At the TM level, CaAu2AgAl2(10-10) surface in P-3m1 (d_slab = 7.7 Å) (remark: doubtful: it includes the strain energy of another functional's geometry) shows a surface energy γ of 1.5 J/m^2.

At the GGA-PBEsol level, the (010) surface of Ba2BiSbO6 in C2/m (12.0 Å film) shows a surface energy γ of 0.9 J/m^2.

At the MACE-MPA-0 (machine-learned potential) level, ScZn2Ga2(100) surface in I4/mmm (d_slab = 7.8 Å) shows a surface energy γ of 1.1 J/m^2.

At the GGA-PBEsol level, the (110) surface of Co7Pt3 in C2/m (14.0 Å film) shows a surface energy γ of 2.8 J/m^2.

According to r²SCAN, SrCa2Ir(001) surface in Cmcm (d_slab = 4.6 Å) has a surface energy γ of 0.5 J/m^2.

According to r²SCAN, Co2PdNi6(001) surface in C2/m (d_slab = 14.2 Å) (remark: doubtful: it includes the strain energy of another functional's geometry) has a surface energy γ of 2.7 J/m^2.

According to r²SCAN, HfZrAsP(11-20) surface in P-6m2 (d_slab = 5.5 Å) has a surface energy γ of 1.7 J/m^2.

At the GGA-PBEsol level, Sc2As(001) surface in P4/nmm (d_slab = 22.3 Å) shows a surface energy γ of 1.2 J/m^2.

According to r²SCAN, Cu5Al(10-10) surface in P-62m (d_slab = 11.5 Å) has a surface energy γ of 1.8 J/m^2.

At the r²SCAN level, Ge3Se2Te(010) surface in P21/m (d_slab = 8.1 Å) (remark: doubtful: it includes the strain energy of another functional's geometry) shows a surface energy γ of 0.1 J/m^2.

According to HSE, Ti2TaNbN4(100) surface in I4/mmm (d_slab = 6.5 Å) (remark: doubtful: it includes the strain energy of another functional's geometry) has a surface energy γ of 1.4 J/m^2.

According to r²SCAN, the (100) surface of KSnH in Ama2 (7.0 Å film) has a surface energy γ of 0.3 J/m^2.

At the AM05 level, the (010) surface of Zr3CoBi in P21/m (7.9 Å film) (remark: doubtful: it includes the strain energy of another functional's geometry) shows a surface energy γ of 1.8 J/m^2.

According to MACE-MPA-0 (machine-learned potential), MnPd3Al4(110) surface in P4/mmm (d_slab = 6.3 Å) has a surface energy γ of 1.3 J/m^2.

At the r²SCAN level, Hf2AsP(10-10) surface in R-3m (d_slab = 5.3 Å) (remark: doubtful: it includes the strain energy of another functional's geometry) shows a surface energy γ of 1.9 J/m^2.

According to r²SCAN, the (100) surface of W2Cr in I4/mmm (7.6 Å film) has a surface energy γ of 3.6 J/m^2.